formula  functional  remark  shortest bond from adsorbate Al to surface Al [Å]  closest C(ads)–Al(surf) contact [Å]  closest I(ads)–Al(surf) contact [Å]  longest C-C bond length in the adsorbate [Å]  intramolecular Al–C bond length of the adsorbed species [Å]  longest Al-I bond length in the adsorbate [Å]
Al(EtCp)I2 adsorbed on Al-terminated Ni2Al3(10-11)  rev-vdW-DF2  an adsorbate's ring lies on the surface, and has nearly left its metal; some starts fell apart, so it may be short-lived  2.64  2.05  2.92  1.56  2.03  2.81